Calculated properties

Q: What does r2SCAN give for NiAsSe (space group Pca2₁)?
A: The ⟨V_Bader⟩(Ni) is 11.4 Å³, the ⟨V_Bader⟩(As) is 18.1 Å³ and the ⟨V_Bader⟩(Se) is 20.3 Å³.

Q: What does r2SCAN give for Y₂TiNbSi₂ (space group P-4m2)?
A: The ⟨V_Bader⟩(Y) is 17.2 Å³, the ⟨V_Bader⟩(Ti) is 12.1 Å³, the ⟨V_Bader⟩(Nb) is 19.6 Å³ and the ⟨V_Bader⟩(Si) is 29.0 Å³.

Q: What does r2SCAN give for MnRuAs₆ (space group C2/m)?
A: The ⟨V_Bader⟩(Mn) is 12.0 Å³, the ⟨V_Bader⟩(Ru) is 16.9 Å³ and the ⟨V_Bader⟩(As) is 21.2 Å³.

Task: estimate the r²SCAN+rVV10 result for NbMoS₄ (space group Pm).
Answer: ⟨V_Bader⟩(Nb) 12.1 Å³, ⟨V_Bader⟩(Mo) 12.9 Å³ and ⟨V_Bader⟩(S) 21.8 Å³

Q: What does r²SCAN+U give for Cs₂V₄O₉ (space group P4₂/m)?
A: The ⟨V_Bader⟩(Cs) is 34.8 Å³, the ⟨V_Bader⟩(V) is 8.1 Å³ and the ⟨V_Bader⟩(O) is 16.6 Å³.

Q: What does r2SCAN give for Cu3Au-type LiAu₃?
A: The ⟨V_Bader⟩(Li) is 3.3 Å³ and the ⟨V_Bader⟩(Au) is 20.6 Å³.

Task: estimate the r²SCAN+U result for Chinese blue (BaCuSi₄O₁₀).
Answer: ⟨V_Bader⟩(Ba) 24.4 Å³, ⟨V_Bader⟩(Cu) 14.1 Å³, ⟨V_Bader⟩(Si) 2.8 Å³ and ⟨V_Bader⟩(O) 17.5 Å³

Task: estimate the r2SCAN result for Na₂Cu₂ZrSe₄ (space group C2/m).
Answer: ⟨V_Bader⟩(Na) 9.9 Å³, ⟨V_Bader⟩(Cu) 13.6 Å³, ⟨V_Bader⟩(Zr) 13.5 Å³ and ⟨V_Bader⟩(Se) 32.0 Å³